Simulation summary

formula & symmetry & case & functional & result \\
\hline
ordered Ge0.75Si0.25 & R-3m & biaxial ε_∥ = +1%, (0001) plane & DFT-PBE & strain energy E_s 2.392 meV per atom; mean biaxial stress (tension positive) 1.610 GPa \\
orthorhombic Ca2Si & - & uniaxial strain ε = -2% along [010] & DFT-PBEsol & strain energy E_s 1.943 meV per atom; applied uniaxial stress (σ > 0 for tension) -1.137 GPa \\